Calculated properties

1. AlSn intermetallic (No. 187), -1.5% [0001] uniaxial strain: DFT (r2SCAN) average volume per atom 24.5 Å^3/atom
2. L12 MnPt3 (Pm-3m), spins alternating (111) planes: DFT (PBE) density of electronic states g(E) within roughly 0.4 eV on either side of the Fermi level 0.984 states/eV per atom, largest single-site spin moment (m_max) 3.691 μB; vs expt.: MnPt3 (Cu3Au type, Pm-3m): ordered moment = 3.64 μB (for Mn)
3. Ni3Pd (Cmmm), at 4 GPa: DFT (PBE) average volume per atom 12.1 Å^3/atom
4. MgIr2Sn intermetallic (No. 225): DFT (PBE) density of electronic states g(E) within roughly 0.2 eV on either side of the Fermi level 0.465 states/eV per atom, average electron speed at the Fermi level 3.357 10⁵ m/s
5. InTe (indium telluride), 2D sheet: DFT (r2SCAN) lowest zone-centre optic mode frequency (negative when imaginary) 31.50 cm⁻¹
6. Li2NbBiO6 (lithium niobium bismuth oxide) (No. 148), (0001) plane strained biaxially by +4.5%: DFT (PBE) average volume per atom 12.0 Å^3/atom
7. CHfNTa (No. 156): DFT (PBEsol) density 13.87 g/cm3, average distance from each atom to its closest neighbor 2.251 Å, unit cell dimension a 3.047 Å, cell parameter along the c axis 5.738 Å, avg. NN distance at the Ta site (6 neighbors) 2.240 Å
8. PbGe2SiO8 (C2), +0.5% uniaxial strain along [100]: DFT (PBE) unit cell dimension a 7.120 Å, unit-cell edge length b 7.096 Å, cell parameter along the c axis 7.759 Å, density 4.308 g/cm3, average distance from each atom to its closest neighbor 1.751 Å, smallest first-neighbour distance of silicon 1.648 Å
9. HfZrSe4 (hafnium zirconium selenide) (No. 123): DFT (PBE) (remark: doubtful) density of electronic states g(E) within roughly 0.2 eV on either side of the Fermi level 0.321 states/eV per atom
10. NiInSn (Cm), on the lattice of AuInSn: DFT (PBEsol) (remark: doubtful) density of electronic states g(E) within roughly 0.2 eV on either side of the Fermi level 0.553 states/eV per atom
11. Mg2SnSe3 (magnesium tin selenide) (No. 164): DFT (PBE) m_e* 0.26 m₀
12. Ge2N4Si (No. 9), -3% [010] uniaxial strain: DFT (PBEsol) (remark: without LO-TO splitting) maximum zone-center phonon frequency (no LO-TO splitting) 907 cm⁻¹